Computed values

crystal & space group & method & result \\
\hline
SnGeSeTe & R3m & DFT-r2SCAN & lattice constant a 4.205 Å; lattice constant c 22.13 Å; density 5.850 g/cm³; mean distance to the nearest neighbour 2.825 Å; shortest distance from Sn to its first shell of neighbours 2.820 Å; longest distance from Sn to its first shell of neighbours 2.820 Å \\
ordered Ta0.5Nb0.5W & Immm & DFT-r2SCAN & lattice constant a 3.224 Å; lattice constant b 4.579 Å; lattice constant c 9.081 Å; density 15.89 g/cm³; mean distance to the nearest neighbour 2.780 Å; mean distance from Nb to its 8 nearest neighbours 2.787 Å \\